Calculated properties

Mn solute at the Σ9(114)[1-10] STGB in bcc Mo, on a Mo site at a distance of 1.9 Å from the grain boundary plane, 1 solute atom per 0.84 nm² of boundary by r²SCAN (remark: this method missed its lab check) => ΔE_seg (bulk Mo substitutional reference, negative = exothermic segregation) -0.05 eV